{"compound": "vanadium aluminium carbide MAX phase", "space_group": "P63/mmc", "system": "Cl incorporated on the C sublattice, 25% Cl", "method": "GGA-PBE", "average DOS within approximately ±0.4 eV of the Fermi level [states/eV per atom]": 0.679}
{"compound": "ordered In0.8Al0.2P", "space_group": "R3m", "system": "(11-20) surface plane, 6.2 Å film", "method": "GGA-PBE", "average distance from each atom to its closest neighbor [Å]": 2.497, "film thickness (nucleus to nucleus) [Å]": 4.701, "minimum interatomic distance [Å]": 2.333}
{"compound": "ordered In0.5Al0.5Sb", "space_group": "P-4m2", "method": "GGA-PBEsol", "a-axis lattice constant [Å]": 4.481, "cell parameter along the c axis [Å]": 6.338, "theoretical density [g/cc]": 5.027, "average distance from each atom to its closest neighbor [Å]": 2.716, "mean interatomic distance between aluminum and its 4 nearest neighbouring atoms [Å]": 2.687}
{"compound": "In2PSb", "space_group": "P3m1", "system": "(11-20) surface, 4.4 Å film", "method": "GGA-PBE", "electron affinity (EA) [eV]": 3.62}